First-principles data

Within LDA on r2SCAN+rVV10 geometries, a slab model of the orthorhombic Pca21 HfO2 (100) surface (free-standing, 6 cation layers) (polar along c, 1×2 lateral cell, bare faces, Al–F co-doping (1 Al for Hf, 1 F for O) per 51 Å², at the outermost cation layer) (remark: not checked against measurements) is found to have a dopant solution energy per Al atom, referenced to α-Al2O3 and HF consumed and monoclinic HfO2 and H2O released of -1.560 eV per Al and a doping-induced change in the vacuum level difference (dopant-side surface minus opposite surface) of 0.69 eV.
a free-standing (-111) slab of monoclinic (P21/c) ZrO2 with 6 cation layers (2×1 cell, bare, 2 Al and 1 V_O per 89 Å² cell with Al substituted for Zr, dopants in the middle layers) was studied in r2SCAN+rVV10 (remark: not checked against measurements), where its Al incorporation energy with corundum as the source and monoclinic ZrO2 as the sink equals 1.689 eV per Al and its absolute difference in vacuum-level step between the doped and undoped films equals 0.06 eV.